Simulation summary

Within r2SCAN+rVV10, the reaction Zr(C2H5)3* + F* + Zn(C2H5)2(g) → Zr(C2H5)4* + ZnF(C2H5)(g) at a top Zr atom (originally bonded to 6 F) on β-ZrF4(-111) slab (1.80 nm² slab cell) (remark: not checked against measurements) is found to have a ΔE_uptake of the ligand of 1.47 eV. The reaction Ga* + F* + CH3OH(g) → Ga(OCH3)* + HF(g) at the added Ga atom (originally bonded to 6 F) on GaF3 (01-12) with one GaF3 unit added (2.01 nm² slab cell) was studied in HSE06-D3(BJ)//r2SCAN+rVV10 (remark: not checked against measurements; a state may be metastable), where its ΔE_uptake of the ligand equals -0.42 eV.